compound; method; remark; ΔE_diss(0 K) [eV]
the gas-phase dissociation Si(OMe)3(OPh)⁺ → Si(OMe)2(OPh)⁺ + OCH3; ωB97M-V//ωB97X-D3(BJ); not checked against measurements; 3.52
the gas-phase dissociation Si(OMe)2(OiPr)⁺ → Si(OMe)(OiPr) + OCH3⁺ (rearranged); ωB97M-V//ωB97X-D3(BJ); not checked against measurements; 4.00
gas-phase dissociation SeH(tBu)⁺ → Se(tBu) + H⁺; ωB97M-V//ωB97X-D3(BJ); not checked against measurements; 8.16
gas-phase dissociation AlMe2(NEtMe)⁺ → AlMe2 + NEtMe⁺ (rearranged); ωB97M-V//ωB97X-D3(BJ); not checked against measurements; 1.72